DFT results

CoW3(PO4)6 (space group R3, No. 146)
functional: r2SCAN+U
avg. Bader charge (Co): 1.57 e
avg. Bader charge (W): 3.16 e
avg. Bader charge (P): 3.90 e
avg. Bader charge (O): -1.44 e

HfZrNi4Ga2 (space group P-6m2, No. 187)
functional: DFT (r2SCAN)
avg. Bader charge (Hf): 1.70 e
avg. Bader charge (Zr): 1.66 e
avg. Bader charge (Ni): -0.84 e
avg. Bader charge (Ga): 0.00 e

CaCuN (space group Cmcm)
functional: DFT (r2SCAN)
avg. Bader charge (Ca): 1.48 e
avg. Bader charge (Cu): 0.15 e
avg. Bader charge (N): -1.64 e

monoclinic tridymite (SiO2) (space group Cc)
functional: DFT (r2SCAN)
avg. Bader charge (Si): 3.37 e
avg. Bader charge (O): -1.68 e